TlI (space group Cmcm), (001) surface, ending in half a plane of TlI over TlI by r2SCAN+rVV10 → vertical relaxation of surface thallium (negative towards the centre of the slab) -0.22 Å, vertical relaxation of surface iodine (negative towards the centre of the slab) -0.05 Å
hexagonal CrSi2, Cr vacancy defect (Vac_Cr) by r2SCAN with HSE06 band edges → (-3/-2) CTL above the VBM 0.84 eV, (-3/-2) CTL below the CBM 0.54 eV
AgCuInGaTe4 (space group I-4, tetragonal) by r2SCAN+rVV10 with HSE06 band edges (remark: only lower bounds) → Fermi-level limit for hole doping measured upward from the top of the valence band -0.24 eV, n-type Fermi-level limit below the conduction band edge 0.53 eV
SrY2S4 (space group Cmcm), Zr on Y's site by r2SCAN+rVV10 with HSE06 band edges (remark: further charges may be stable) → 0–0 transition energy for hole capture starting from charge state 0 1.86 eV, d_FC (hole capture, initial charge state 0) 0.41 eV, average phonon energy for hole capture in charge state 0 33 meV, HR factor S, lower limit (h⁺ capture, charge state 0) 12.5, classical barrier ΔE_b for non-radiative hole capture in the 0 charge state 1.27 eV, photoluminescence peak energy for radiative recombination of a valence-band hole with the defect in charge state 0 1.45 eV